With r2SCAN+rVV10, we obtain for HfBr<sub>4</sub>(ads) on a-SiO<sub>2</sub>, OH site density 4.1 /nm² (0.69 intact molecules per nm²) (remark: this method missed its lab check; distant slab atoms move, so it may depend on the cell's size; one small patch, and a learned potential made the glass; the surface is metastable, as it has a lower form) an adsorption energy E<sub>ads</sub> (negative = exothermic) of -1.27 eV.